Simulation summary

r²SCAN+U run on K₂TlPuBr₆ (No. 14) finished: E_VBM − E_VBM(opposite spin) = 0.63 eV, energy separation between the spin-up and spin-down conduction band minima = 1.67 eV
r²SCAN+U run on C-type VP₃O₉ finished: E_VBM − E_VBM(opposite spin) = 1.97 eV, energy separation between the spin-up and spin-down conduction band minima = 1.24 eV
r²SCAN+rVV10 run on Cs₂U₃S₈ (No. 12) finished: E_VBM − E_VBM(opposite spin) = 0.75 eV, energy separation between the spin-up and spin-down conduction band minima = 0.32 eV
r²SCAN run on La₃Gd₅O₁₂ (No. 24) finished: E_VBM − E_VBM(opposite spin) = 0.06 eV, energy separation between the spin-up and spin-down conduction band minima = 0.04 eV
r²SCAN run on PtAuF₆ (No. 2) finished: E_VBM − E_VBM(opposite spin) = 0.15 eV, energy separation between the spin-up and spin-down conduction band minima = 1.21 eV
r²SCAN+U run on Mn₃Fe₃(PO₄)₄ (No. 4) finished: E_VBM − E_VBM(opposite spin) = 0.03 eV, energy separation between the spin-up and spin-down conduction band minima = 0.11 eV
r²SCAN+rVV10 run on GdSbAt₆ (No. 5) finished: E_VBM − E_VBM(opposite spin) = 0.03 eV, energy separation between the spin-up and spin-down conduction band minima = 0.15 eV
r²SCAN run on CaGd₄O₇ (No. 2) finished: E_VBM − E_VBM(opposite spin) = 0.06 eV, energy separation between the spin-up and spin-down conduction band minima = 0.04 eV
r²SCAN+U run on Cu₂SnV₃(PO₄)₆ (No. 1) finished: E_VBM − E_VBM(opposite spin) = 0.93 eV, energy separation between the spin-up and spin-down conduction band minima = 1.40 eV
r²SCAN+U run on NiTi₄(PO₄)₆ (No. 148) finished: E_VBM − E_VBM(opposite spin) = 0.01 eV, energy separation between the spin-up and spin-down conduction band minima = 0.00 eV
r²SCAN run on Cs3AcF7 (Cm) finished: E_VBM − E_VBM(opposite spin) = 0.02 eV, energy separation between the spin-up and spin-down conduction band minima = 5.62 eV
r²SCAN run on Zn₃MnCr₈Se₁₆ (No. 160) finished: E_VBM − E_VBM(opposite spin) = 0.34 eV, energy separation between the spin-up and spin-down conduction band minima = 0.03 eV